First-principles data

At the r2SCAN level, diffusion of interstitial Cl in hexagonal NbN (P-6m2) (equilibrium configuration Cl replacing N (host N ejected), highest transition state on the [001] path, Cl with 3 N and 6 Nb nearest neighbours) shows a shortest Cl-N distance of 2.12 Å, a shortest Cl-Nb distance of 2.32 Å, a distance of Cl from the nearest ideal N site of 1.68 Å and a length of Cl's hop of 0.93 Å.